Simulation summary

non-crystalline InGaZnO₄ formed by cooling at 270 kelvin per picosecond, In atom (bonded to 5 O; 2.80 Å from the defect) at an O vacancy holding one H (charge -1; as H on metal; the missing O was bonded to 2 In and 1 Ga; nearest metals Zn at 1.5 Å, In at 1.9 Å, Zn at 2.1 Å, Zn at 2.6 Å and Ga at 3.0 Å) | HSE06 on r2SCAN geometries (remark: such values missed their lab check, which had only other elements; a learned potential made the glass; metals trap two of the electrons, and in HSE06 such forms are almost never as stable as charge +1; includes a lasting rearrangement of the glass) | C_Q(¹¹⁵In) 197 MHz